When a (100) slab of SiC (silicon carbide) (Ama2, #40) (4.3-Å-thick slab) is calculated with PBEsol, the electronic DOS in a window of about ±0.2 eV centered on the Fermi energy is 0.246 states/eV per atom.
When a (100) slab of TiGaSb (Fdd2, #43) (5.3-Å-thick slab) is calculated with PBEsol, the work function is 4.46 eV.
When a (010) slab of NbW (Cmmm, #65) (11.3-Å-thick slab) is calculated with PBEsol, the theoretical bandgap energy is 0.00 eV.
We ran PBEsol on the (010) surface of InAl3As4 (Cm) (6.1 Å film) and found that its nearest-neighbor distance averaged over all atoms is 2.468 angstrom, its film thickness t from the outermost nuclear positions is 4.753 angstrom and its minimum interatomic distance is 2.428 angstrom.